First-principles data

HSE06 on r2SCAN geometries predicts that an O atom (bonded to 1 Ga and 2 Zn at 1.80 to 1.97 Å) in amorphous InGaZnO4 with a low mass density of 5.53 g cm⁻³ (quenched structure 1, no defects) (remark: such values missed their lab check; a learned potential made the glass; the sign means little, as η is near 1) has a ¹⁷O NMR quadrupolar coupling parameter C_Q of 4.73 MHz. harmonic transition-state theory on RPBE//rev-vdW-DF2 predicts that the reaction Rh(acac)3* → Rh(CH3C(O)CHC(CH2)O)(acac)2* + H* on Rh(111) precovered with 23.5 B per nm² (1.57 nm² cell, acac: acetylacetonate) (remark: the layer has a lower arrangement that the search missed; the surface itself rearranges; the search may have missed a lower arrangement of the layer) has a log₁₀ of the surface reaction probability per collision from the gas phase at 300 °C of -21.4.